Compound	System	Theory	Remark	Quadrupole coupling C_Q of ¹⁷O [MHz]
a-InGaZnO4 (cooling rate 3 K/ps)	O atom (bonded to 1 In, 1 Ga and 1 Zn at 1.86 to 2.10 Å), quenched sample no. 5, free of defects	LAK on r²SCAN geometries	such values missed their lab check; a learned potential made the glass	2.57